Simulation summary

* TbLiO₂ (space group No. 62): HSE06 formation energy per atom -3.01 eV atom⁻¹
* Ac3InSe6 (space group Cmc21): r2SCAN+rVV10 net magnetization 0.00 Bohr magnetons per atom